Simulation summary

compound & symmetry & system & method & remark & VBM depth below vacuum [eV] \\
\hline
TlSe-type InGaSe2 & I4/mcm & (100) surface, 4.1 Å film & DFT-LDA & - & 5.3 \\
chalcopyrite SnCdSb$_{2}$ & - & (110)-oriented surface, 4.6 Å film & hybrid DFT (HSE06) & - & 5.3 \\
NaO & Cmce & (110) surface, 6.4 Å film & N12-SX & - & 4.1 \\
HgCd$_{4}$S$_{3}$Te$_{2}$ & Cm & (010)-oriented surface, 8.6 Å film & DFT (PBEsol) & - & 5.6 \\
BaCaC2O6 (010) surface & P2_1/m, No. 11 & film 10.4 angstroms in thickness & BEEF-vdW & - & 6.3 \\
Mg2CdSe3 & Cc & (010) surface, 6.3 Å film & DFT-LDA & - & 6.1 \\
ScTeI & P3m1 & nanosheet, 4 layers & HSE06+D3(BJ) & doubtful: the run may have ended in a false, metastable or unconverged electronic or spin state & 3.4 \\
ScAuSnS2Se & Cmcm & (010) surface, 21.0 Å film & DFT (r2SCAN) & - & 4.9 \\
GeO (germanium(II) oxide) & - & nanosheet & DFT (PBEsol) & - & 5.7 \\
ZrHfSe$_{3}$Te & C2/m & nanosheet, 2 layers & HISS & - & 5.9 \\
BeH$_{2}$ (beryllium hydride) & I$\bar{4}$2d & (110)-oriented surface, 8.3 Å film & PBEsol+D3 & - & 7.3 \\
IrCs$_{2}$Cl$_{4}$Br$_{2}$ & I4/mmm & (100)-oriented surface, 11.1 Å film & hybrid DFT (HSE06) & - & 7.1 \\
V$_{2}$CdBr$_{6}$ (vanadium cadmium bromide) & C2/m & nanosheet, 2 layers & r2SCAN+D3(BJ)-ATM & not the ground state & 5.3 \\
SrAu2SnSe4 & I222 & (010) surface, 11.8 Å film & DFT (r2SCAN) & - & 5.6 \\
Ba$_{4}$CaTe$_{5}$ (barium calcium telluride) & - & slab model of the (11$\bar{2}$0) surface, about 10 Å thick ({110} on the underlying cubic axes), with Pb for the outermost Ba & hybrid DFT (HSE06) & - & 5.4 \\
gamma-H$_{4}$NBr & P4/nmm & nanosheet, 2 layers & DFT-LDA & - & 7.3 \\
CaH4Pt & Immm & (100) facet, film 11.6 angstroms in thickness & TM & - & 5.4 \\
Pt$_{3}$V$_{2}$S$_{3}$Se$_{7}$ & - & nanosheet & HSEsol & doubtful & 5.9 \\
scheelite-type potassium pertechnetate & - & (001)-oriented surface, 9.4 Å film & DFT (PBEsol) & - & 7.7 \\
CaMoO$_{4}$ (calcium molybdate) & I4$_{1}$/amd & (110)-oriented surface, 7.8 Å film & DFT (r2SCAN) & - & 7.9 \\
In3Al2Sb5 & I-4m2 & (100) surface, 6.8 Å film & DFT-LDA & - & 4.8 \\
BaCaBiBr (barium calcium bismuth bromide) & R$\bar{3}$m & (10$\bar{1}$1)-oriented surface, 13.5 Å film & DFT (r2SCAN) & - & 3.7 \\
MgCdTe$_{2}$ (magnesium cadmium telluride) & C2/m & (010)-oriented surface, 4.2 Å film & DFT-LDA & - & 4.8 \\
CdSn$_{4}$Te$_{5}$ (cadmium tin telluride) & I4 & (110)-oriented surface, 13.9 Å film & DFT (r2SCAN) & - & 4.4 \\
Si (silicon) & P2$_{1}$/m & (010)-oriented surface, 11.5 Å film, hydrogen-capped & DFT (r2SCAN) & - & 5.0 \\
WHfSi$_{2}$C$_{4}$ & P3m1 & (11$\bar{2}$0)-oriented surface, 8.0 Å film & DFT (r2SCAN) & - & 4.1 \\
InSbSSe2 & - & neutral Se vacancy (next to 3 Sb) in a sheet, 35-atom cell & hybrid DFT (HSE06) & doubtful & 5.5 \\
MgBe$_{2}$N$_{2}$ (magnesium beryllium nitride) & P$\bar{3}$m1 & (10$\bar{1}$1)-oriented surface, 13.6 Å film & DFT (r2SCAN) & - & 4.1 \\
Cs$_{2}$MgCl$_{4}$ (cesium magnesium chloride) & I4/mmm & (100)-oriented surface, 12.6 Å film & DFT (PBEsol) & - & 5.8 \\
BaNiF$_{4}$ (barium nickel fluoride) & Cmc2$_{1}$ & (010)-oriented surface, 21.6 Å film & DFT (PBEsol) & - & 5.6 \\
AgAlS$_{2}$ (silver aluminium sulfide) & Pna2$_{1}$ & (010)-oriented surface, 11.8 Å film & DFT (PBEsol) & - & 6.1 \\
LaYO4 & Cm & (010) surface, 5.9 Å film & HISS & - & 5.3 \\